DFT results

Within r2SCAN+rVV10 on rescaled rev-vdW-DF2 geometries, subsurface interstitial Si under the Al-terminated γ-TiAl(110) surface (indices of the four-atom cell, 1.5 Si atoms/nm², most stable site 2.15 to 5 Å deep) (remark: the same calculation in rev-vdW-DF2 missed its lab check on pure metals; the slab may have a lower magnetic state; a whole plane shifted sideways, so it may depend on the slab's size; metastable, as a structure with a displaced host atom lies over 1 eV lower; reference state: metastable, as a structure with a displaced host atom lies lower) is found to have an energy relative to Si on the surface of 2.97 eV.